According to HSE06@PBE, β-trisilicon tetranitride has a computed band gap of 5.72 eV. Measurements on Si3N4 (amorphous) find a band gap of 5.0 eV (stoichiometric).
According to GGA-PBE, the MgCd2O3(10-10) surface (P-3m1, trigonal) (film thickness 5.6 Å) has an ionization energy of 5.55 eV.